Crystal  Case  Method  Scissile Pt–O bond distance [Å]  MBO(Pt–O) for the bond broken during the reaction  Scissile H–N bond distance [Å]  MBO(H–N) for the bond broken during the reaction  r_Pt–N (bond formed during the reaction) [Å]  Mayer bond order (MBO) of the Pt–N bond created during the reaction
pre-reaction complex of Pt(acac)2 with (CH₃)₃CNH₂ in the gas-phase protolysis giving Pt((CH₃)₃CNH)(acac) and Hacac  singlet; Hacac: acetylacetone (enol), acac: acetylacetonate  ωB97X-D3(BJ)  1.99  0.59  1.04  0.91  2.04  0.69